(100)-oriented Co2YBGe surface (space group #107), 3.7 Å thick by HSE06 hybrid DFT => work function φ 3.89 eV
MgSn2Sb2 (space group Cmc21), (100) surface, 7.1 Å film by r2SCAN meta-GGA => work function φ 4.33 eV
Ca4Mg (space group I4/m), (110) surface, 13.6 Å film by HISS => work function φ 2.87 eV
(010)-oriented Ir3Y2LaMg3 surface (space group #38), 6.3 Å thick by HSE12 (remark: doubtful) => work function φ 3.20 eV
(11-20)-oriented tin monocarbide surface (space group #166), 3.5 Å thick by DFT-LDA => work function φ 4.05 eV
Mg5PdAg4 (space group P4/mmm), (101) surface, 12.7 Å film by GGA-PBEsol => work function φ 3.78 eV
(001)-oriented Al12Re surface (space group #204), 11.2 Å thick by GGA-PBEsol => work function φ 4.02 eV
(001)-oriented Pd4As surface (space group #114), 5.7 Å thick by HSEsol => work function φ 4.80 eV
(110)-oriented Pd3Ti5 surface (space group #123), 8.2 Å thick by vdW-DF2 => work function φ 3.74 eV
Ti2Te2P (space group #166), freestanding sheet, thickness of 3 layers by r2SCAN+rVV10 => work function φ 5.07 eV
(10-10)-oriented SnCo3Nb2 surface (space group #194), 12.9 Å thick by DFT-LDA => work function φ 4.05 eV
(110)-oriented NiCoAs surface (space group #216), 5.7 Å thick by vdW-DF3-opt1 => work function φ 4.81 eV
YAu2Ga2 (space group P4/nmm), (100) surface, 4.3 Å film by r2SCAN meta-GGA (remark: doubtful: the cells may differ in a second way, such as a distortion that only some of them made, so their differences needn't come from the stated change) => work function φ 4.12 eV
(11-20)-oriented GaZr2C surface (space group #160), 6.6 Å thick by r2SCAN meta-GGA => work function φ 2.70 eV
(010)-oriented Sr2PbO4-type manganese(II) orthogermanate surface, 13.9 Å thick by DFT-LDA (remark: not the ground state) => work function φ 4.30 eV
(110)-oriented CuRh4 surface (space group #87), 4.2 Å thick by r2SCAN+SOC => work function φ 4.67 eV